r²SCAN+rVV10 run on amorphous SiO2 with 4.1 OH per nm², band of the antisymmetric Si-O stretch of O bonded to two Si (mixed with the Si-O stretch of OH bonded to Si; the lower in wavenumber of 2 such; one mode per cell) at the reacting site after the step O-H* + O-SiMe2(NMe2)* → (O)2SiMe2* + HNMe2 (earlier: SiMe2(NMe2)2 binds at O-H and loses NMe2 as HNMe2), 1.5 nm² cell (remark: such values missed their lab check in r2SCAN+rVV10; one small patch, and a learned potential made the glass; the product may have lower forms) finished: ν̃_harm = 950 1/cm, vibrational wavenumber in the harmonic approximation with hydrogen exchanged for deuterium = 954 1/cm
r²SCAN+rVV10 run on Si(100)-(2×1), with one OH and one H on each dimer, and every OH on the same side of the row, gain peak (mostly the N-C stretch of CH3 bonded to N; the lower in wavenumber of 2 such) in the infrared difference spectrum (after less before, reacting groups only, field normal to the surface, 20 cm-1 line width) of the step O-H* + Hf(NEtMe)4 → O-Hf(NEtMe)3* + HNEtMe, 1.2 nm² cell (remark: the product may have lower forms) finished: ν̃_harm = 1144 1/cm